DFT results

Formula & System & Functional & Remark & Arrhenius activation energy of molecular desorption (400 °C) [eV] & Log10 of the rate constant of molecular desorption in s⁻¹ (250 °C) & Log10 of the rate constant of molecular desorption in s⁻¹ (400 °C) & Log10 of the rate constant of molecular desorption in s⁻¹ (550 °C) \\
\hline
amorphous SiO$_2$ with 4.1 OH/nm² & MoCl5 adsorbed on a full inhibitor layer of acetic acid (bound by AcOH + OH* → C2H3O2* + H2O; 3.4 per nm²), less one molecule per cell,, 1.45 nm² periodic slab model & transition-state theory on optB88-vdW//r2SCAN+rVV10 & not checked against measurements; one patch of a glass that a learned potential made; the slab has a lower form; with estimated vibrations & 1.14 & 6.8 & 9.2 & 10.8 \\